DFT results

Within HSE06, BaSi3P2S4 [P21] is found to have a calculated smallest direct gap of 2.50 eV.